DFT results

r2SCAN predicts that a N interstitial defect (N(i)) in monoclinic ZrO2 (total spin moment of 1 μB in the +2 charge state and 0 μB in the +1 charge state) has a mass-weighted lattice relaxation ΔQ between the +2 and +1 charge states of 2.92 amu^½ Å and a maximum atomic displacement between charge states +2 and +1 of 0.43 Å.
r2SCAN on HSE06 geometries gives the Si–Li complex (Si(Hf)–Li(i)) in m-HfO2 (charge 0, spin 1/2, about C1 symmetry, nucleus: O with 1 Li at 2.04 Å and 3 Hf at 2.10 to 2.15 Å, 2.87 Å from the atom with the most spin) (remark: this charge is never the stable one) an e²qQ/h for ¹⁷O of 1.28 MHz and a net unpaired spin inside the atomic Voronoi polyhedron of 0.041 electrons.
r2SCAN gives Au on Si's site with added H near the interface of HfO2/SiO2 on Si0.75Ge0.25(001) strained to Si (3.0 Å into the Si0.75Ge0.25 from interface 1, the upper (001) face of Si0.75Ge0.25 against SiO2) (remark: one site in one model; not checked against measurements) a binding energy Eb referenced to an isolated H atom, positive for a bound state, with the defect charge unchanged at 0 of 2.16 eV, a binding energy Eb referenced to an isolated H atom, positive for a bound state, with the defect charge unchanged at -1 of 1.90 eV, a binding energy Eb referenced to an isolated H atom, positive for a bound state, with the defect charge unchanged at -2 of 1.88 eV, a binding energy relative to an isolated H atom (positive if bound) with the Fermi level at the valence band maximum of Si0.75Ge0.25 of 2.16 eV, an energy gain on capture of a neutral H atom from vacuum (Fermi level at the centre of the Si0.75Ge0.25 gap, positive if exothermic) of 1.99 eV and a binding energy relative to an isolated H atom with the Fermi level at the conduction band minimum of Si0.75Ge0.25 (positive = bound) of 1.90 eV.
r2SCAN+rVV10 predicts that the band of the bend of CH bonded to two C and Ru (the 6th highest in wavenumber of 6 such; 3 modes per cell) at the reacting site after the step RuCp2 → Ru(C5H5)* + C5H5* on Rh(111) (clean) (lateral cell size 1.0 nm²) (remark: not checked against measurements; the product may have lower forms) has an IR intensity per cell with the field normal to the surface of 16 km/mol.
LAK on r2SCAN geometries gives a Zn atom (bonded to 5 O; 2.72 Å from the defect) at interstitial H (charge -1; as H on metal; nearest metals Zn at 1.7 Å, In at 1.9 Å, Zn at 2.7 Å, Zn at 2.8 Å and Zn at 3.0 Å) in amorphous In-Zn oxide (In:Zn = 1:5) (remark: such values missed their lab check; a learned potential made the glass; usually not the lowest form at this charge; includes a lasting rearrangement of the glass) a QCC C_Q for Zn-67 of 16.2 MHz.
r2SCAN predicts that N on P's site next to a vacancy of In in zinc-blende InP (space group F-43m) (charge -3, C3v symmetry, atom: the defect's N, with 3 In as neighbours) has an on-site force constant along the stiffest axis (all other atoms fixed) of 16.3 eV/Å², a self-force constant along the middle principal axis with the rest of the lattice frozen of 16.2 eV/Å² and an on-site force constant along the softest direction (all other atoms fixed) of 1.98 eV/Å².
HSE06 gives Si substituting for S (SiS) in molybdenite (MoS2) (space group P63/mmc, #194) (remark: not converged with the cell's size) a classical barrier height Eb for radiationless electron capture at defect charge 0 of 1.65 eV and an emission peak energy for radiative electron capture in charge state 0 of 0.82 eV.
r2SCAN+rVV10//rev-vdW-DF2 predicts that N adatom overlayer on Al/Ru-terminated RuAl(110) (simulation cell of 1.01 nm² in the surface plane) (remark: not checked against measurements; the surface itself rearranges; may be far too high, as forms that rebuild the surface were set aside; the slab's lower magnetic state isn't used) has a mean energy of formation per adsorbate from N2(g) at 14.8 per nm² of -0.17 eV and a mean energy of formation per adsorbate from N2(g) at 15.8 per nm² of 0.73 eV.
RPBE on rescaled r2SCAN geometries gives the complex of substitutional Ti_Al with off-centre F_Al in Al (space group Fm-3m, #225) (supercell of 108 sites, pair distance 4.34 Å, ideal sites 4.88 Å apart, 1 shared host neighbour, F with 3 neighbouring Al) (remark: the same calculation in r2SCAN missed its lab check on indium's pairs in Cu and Ag; may include binding to the vacancy beside F; the interaction reaches far, so further shells and periodic images may matter; may not be converged with the k-mesh) an Eb (positive if bound) of 0.036 eV.
RPBE predicts that Nb migration by the vacancy mechanism in Au (space group Fm-3m) (path: the lowest for long-range travel, on Au's site, paired with a vacancy of Au) (remark: the same calculation in PBEsol missed its lab check) has a minimum eigenvalue of ΔPij = Pij(saddle) − ⟨Pij(ground state)⟩, averaged over orientations, P being the elastic dipole tensor (positive for expansion) of 0.8 eV, a ΔP2 (ΔP1 ≤ ΔP2 ≤ ΔP3), principal values of the saddle-point elastic dipole minus the orientation-averaged ground-state dipole, positive = expansive of 1.0 eV and a largest eigenvalue of ΔPij = Pij(saddle) − ⟨Pij(ground state)⟩ averaged over orientations (positive for lattice expansion) of 7.2 eV.
HSE06 gives the Mg–Cu complex (Mg(Al)–Cu(i)) in alpha-Al2O3 (charge -1, spin 1/2, about C3 symmetry, nucleus: O with 3 Al at 1.79 to 1.85 Å and 1 Mg at 2.20 Å, 1.79 Å from the atom with the most spin, mean of 3 alike) (remark: this charge is never the stable one) an atomic p spin population ρp (PAW sphere) of 0.010 electrons.
TASK gives substitutional N on an O site near the amorphous HfO2/amorphous InGaZn4O7 interface (a-HfO2 side, 5.5 Å from interface 2, site with 4 Hf nearest neighbors) (remark: one site in one model; includes a wider rearrangement of the stack; not converged with the cell's size; the same calculation in HSE06 missed its lab check) a disproportionation energy U_eff for 2 D^q → D^(q+1) + D^(q−1), q = +4 of -0.36 eV, a disproportionation energy U_eff for 2 D^q → D^(q+1) + D^(q−1), q = +3 of 0.72 eV, a disproportionation energy U_eff for 2 D^q → D^(q+1) + D^(q−1), q = +2 of -0.13 eV, a disproportionation energy U_eff for 2 D^q → D^(q+1) + D^(q−1), q = +1 of -0.53 eV and a disproportionation energy U_eff for 2 D^q → D^(q+1) + D^(q−1), q = 0 of -0.54 eV.
DD-PBE0 on HSE06 geometries gives a Ti interstitial defect (Ti(i)) in gallium arsenide (GaAs) (charge +1, spin 3/2, about Td symmetry, nucleus: Ga with 4 As at 2.45 to 2.46 Å, 4.71 Å from the atom with the most spin, mean of 12 alike) (remark: the isotropic part lacks core polarization) a ⁶⁹Ga isotropic hyperfine coupling of 10.8 MHz and a ⁶⁹Ga anisotropic hyperfine parameter b (A∥ = a + 2b) of 0.32 MHz.
PBEsol ΔSCF on r2SCAN geometries predicts that an O atom (bonded to 4 Hf at 2.09 to 2.21 Å; 2.6 Å from the defect's centre; 4.0 Å into the monoclinic HfO2(010) from the electrode's outer plane) at interstitial O (1.5 Å outside the electrode's outer plane) in a stack of monoclinic HfO2(010) with molybdenum(110) top and bottom electrodes (remark: atoms' shifts narrowly missed their lab check; one small model of the interface; the shift's zero is unsure by a few tenths of an eV) has an oxygen 1s core-electron binding energy relative to its average between 3 and 5.5 Å from the metal in defect-free monoclinic HfO2(010) of 0.49 eV, an initial-state term of ΔEB(O 1s) relative to the mean EB at 3–5.5 Å from the metal in defect-free monoclinic HfO2(010) of 0.39 eV and a final-state binding-energy shift ΔE_final of O 1s w.r.t. the site average in pristine m-HfO2(010) at a distance of 3 to 5.5 Å from the metal of 0.10 eV.
DD-r2SCAN gives C substituting for O (CO) in hexagonal La2O3 (total spin moment of 2 μB in the +2 charge state and 1 μB in the +1 charge state) (remark: one charge is never the lowest (negative U); such values missed their lab check) a vertical emission energy for recombination of a conduction band electron with the defect in charge state +2 of 1.46 eV and a Franck-Condon photoionization energy for electron release from charge +1 of 3.58 eV.
r2SCAN+rVV10 gives the band of the O-H stretch of OH bonded to Si (one mode per cell) at the reacting site before the step Sn-O-H* + HfCl4 → Sn-O-HfCl3* + HCl (earlier: SnCl4 binds at O-H and loses Cl as HCl, then H2O replaces the grafted group's Cl with OH, releasing HCl (three times)) on α-cristobalite SiO2(101) with 4.9 single silanols per nm² (1.6 nm² cell) an average length of the stretching bonds of 0.963 Å and a Cartesian harmonic force constant k coupling the two atoms along their bond of 49.5 eV/Å².